Computed values

Q: What does r2SCAN+rVV10 with HSE06 band edges give for a film of P4/mmm TiAlN2 (001) [rock salt (100)] on P42/mnm GeO2 (100) (remark: this method failed a lab check: a barrier's change between two metals on one substrate)?
A: The electron injection barrier is 0.07 eV and the hole injection barrier is 3.68 eV.

Task: estimate the HSE06 result for substitutional Ti on the Ni site at the NiGe(101)/Ge(111) interface (impurity sheet density 1.79×10¹⁴ cm⁻²) (remark: an idealized interface; the same calculation in r2SCAN failed its lab check).
Answer: n-type Schottky barrier ΦBn 0.56 eV and Schottky barrier height to p-type material, φBp 0.19 eV

Task: estimate the r2SCAN with HSE06 band edges result for WSi2 in contact with Si (100), with Y segregated at the interface (remark: this method failed its lab check).
Answer: electron injection barrier 0.32 eV and hole injection barrier 0.80 eV

Q: What does r2SCAN+rVV10 with HSE06 band edges give for a film of P-6m2 NbN (10-10) on R-3m NaInSe2 (10-14) (remark: this method failed a lab check: a barrier's change between two metals on one substrate)?
A: The electron injection barrier is 1.17 eV and the hole injection barrier is 0.61 eV.

Task: estimate the r2SCAN+rVV10 with HSE06 band edges result for I41/amd Sn(100) on P-3m1 Cs2PtC2(10-10) (remark: this method failed a lab check: a barrier's change between two metals on one substrate).
Answer: electron injection barrier 1.47 eV and hole injection barrier 0.04 eV

Task: estimate the r2SCAN+rVV10 with HSE06 band edges result for a film of Im-3m Nb (110) on P21/c LaTaO4 (100) (remark: this method failed a lab check: a barrier's change between two metals on one substrate).
Answer: electron injection barrier 0.28 eV and hole injection barrier 4.72 eV

Task: estimate the r2SCAN with hybrid band edges result for amorphous Nb0.6Ta0.4O2.5 on Si (remark: a learned potential made the glass; this method failed its lab check).
Answer: electron injection barrier 0.249 eV and hole injection barrier 3.689 eV

Task: estimate the r2SCAN with HSE06 band edges result for YAg in contact with O-terminated diamond (100) (remark: this method failed its lab check).
Answer: electron injection barrier 4.29 eV and hole injection barrier 1.01 eV

Task: estimate the r2SCAN+rVV10 with HSE06 band edges result for Pt (001) on top of zircon-structured HfSiO4 (100).
Answer: electron injection barrier 3.59 eV

Task: estimate the r2SCAN+rVV10 with HSE06 band edges result for P-62m Pd2Si(10-10) on P-4m2 InGaSb2(100) [zincblende (110)] (remark: this method failed a lab check: a barrier's change between two metals on one substrate).
Answer: electron injection barrier -0.11 eV and hole injection barrier 0.22 eV

Task: estimate the r2SCAN+rVV10 with HSE06 band edges result for P-3m1 Ta2C(10-10) on P-3m1 La2O2S(01-11) (remark: this method failed a lab check: a barrier's change between two metals on one substrate).
Answer: electron injection barrier 0.67 eV and hole injection barrier 3.41 eV

Q: What does r2SCAN with hybrid band edges give for amorphous HfO2 on Ga2AsSb (remark: a learned potential made the glass; this method failed its lab check)?
A: The electron injection barrier is 2.563 eV and the hole injection barrier is 3.264 eV.

Q: What does r2SCAN+rVV10 with HSE06 band edges give for a film of Fm-3m NbC (100) on R3m InGaZnO4 (11-20) (remark: this method failed a lab check: a barrier's change between two metals on one substrate)?
A: The electron injection barrier is 0.03 eV and the hole injection barrier is 2.96 eV.

Q: What does r2SCAN with HSE06 band edges give for TaAl3 in contact with ZnO (10-10) (remark: this method failed its lab check)?
A: The electron injection barrier is -0.46 eV and the hole injection barrier is 2.96 eV.

Task: estimate the r2SCAN with HSE06 band edges result for VGe2 on InGaP2(001) (remark: this method failed its lab check).
Answer: electron injection barrier 0.85 eV and hole injection barrier 0.88 eV

Q: What does r2SCAN with HSE06 band edges give for ScIn3 in contact with AlGaN2 (0001) (remark: this method failed its lab check)?
A: The electron injection barrier is 1.79 eV and the hole injection barrier is 2.39 eV.

Task: estimate the r2SCAN+rVV10 with HSE06 band edges result for Fd-3m YNi2(100) on Fm-3m CaS(100) (remark: this method failed a lab check: a barrier's change between two metals on one substrate).
Answer: electron injection barrier 0.43 eV and hole injection barrier 2.96 eV

Q: What does r2SCAN+rVV10 with HSE06 band edges give for Ga (010) on top of SiC (110) (zinc blende type)?
A: The electron injection barrier is 0.63 eV.

Task: estimate the r2SCAN+rVV10 with HSE06 band edges result for a film of P4/mmm Sr2Nb5O9 (001) on Pnnm In4Se3 (010) (remark: this method failed a lab check: a barrier's change between two metals on one substrate).
Answer: electron injection barrier -0.24 eV and hole injection barrier 0.87 eV

Q: What does r2SCAN+rVV10 with HSE06 band edges give for a film of P21212 Pd7Se4 (100) on Fd-3m La2Hf2O7 (110) (remark: this method failed a lab check: a barrier's change between two metals on one substrate)?
A: The electron injection barrier is 3.09 eV and the hole injection barrier is 2.82 eV.

Task: estimate the r2SCAN+rVV10 with HSE06 band edges result for R-3c LaCuO3(01-12) on Cm InGa3N4(010) [wurtzite (11-20)] (remark: this method failed a lab check: a barrier's change between two metals on one substrate).
Answer: electron injection barrier 1.63 eV and hole injection barrier 0.56 eV

Task: estimate the r2SCAN+rVV10 with HSE06 band edges result for a film of Pnma PtSi (011) on R-3m MgAl2Se4 (0001) (remark: this method failed a lab check: a barrier's change between two metals on one substrate).
Answer: electron injection barrier 0.66 eV and hole injection barrier 1.29 eV

Q: What does r2SCAN+rVV10 with HSE06 band edges give for Pm-3m LaCd(111) on I4/mmm Li2CN2(101) (remark: this method failed a lab check: a barrier's change between two metals on one substrate)?
A: The electron injection barrier is 1.42 eV and the hole injection barrier is 3.50 eV.

Q: What does r2SCAN with HSE06 band edges give for Lu in contact with InAlAs2 (110) (remark: this method failed a lab check: a barrier's change between two contacts on one III–V crystal; this method failed a lab check: a barrier's change between two nitrides or other such compounds on Si or Ge)?
A: The electron injection barrier is 0.29 eV and the hole injection barrier is 1.07 eV.

Q: What does r2SCAN+rVV10 with HSE06 band edges give for Cd (0001) on top of ZrO2 (111) (baddeleyite type)?
A: The electron injection barrier is 1.12 eV.

Q: What does r2SCAN+rVV10 with HSE06 band edges give for a film of P63/mmc Pt2Si3 (0001) on F-43m GaSb (110) (remark: this method failed a lab check: a barrier's change between two metals on one substrate)?
A: The electron injection barrier is 0.57 eV and the hole injection barrier is 0.05 eV.

Task: estimate the r2SCAN+rVV10 with HSE06 band edges result for Pm-3m ZrRu(111) on R-3c Al2O3(0001) (remark: this method failed a lab check: a barrier's change between two metals on one substrate).
Answer: electron injection barrier 3.85 eV and hole injection barrier 4.35 eV

Task: estimate the r2SCAN with hybrid band edges result for amorphous Hf0.7Al0.3O1.59N0.18 on SiGe (remark: a learned potential made the glass; this method failed its lab check).
Answer: electron injection barrier 1.934 eV and hole injection barrier 2.651 eV

Task: estimate the r2SCAN+rVV10 with HSE06 band edges result for a film of Fm-3m NbN (100) on F-43m TiPtSn (100) (remark: this method failed a lab check: a barrier's change between two metals on one substrate).
Answer: electron injection barrier 0.64 eV and hole injection barrier 0.57 eV

Task: estimate the r2SCAN+rVV10 with HSE06 band edges result for Cr (110) on top of rutile-structured SnO2 (110).
Answer: electron injection barrier -0.38 eV

Task: estimate the r2SCAN with HSE06 band edges result for MoSi2 in contact with Si (100), with Ca segregated at the interface (remark: this method failed its lab check).
Answer: electron injection barrier 0.37 eV and hole injection barrier 0.75 eV

Q: What does r2SCAN+rVV10 with HSE06 band edges give for a film of I4/mmm WSi2 (001) on R-3m AgInO2 (01-12) (remark: this method failed a lab check: a barrier's change between two metals on one substrate)?
A: The electron injection barrier is -0.62 eV and the hole injection barrier is 2.24 eV.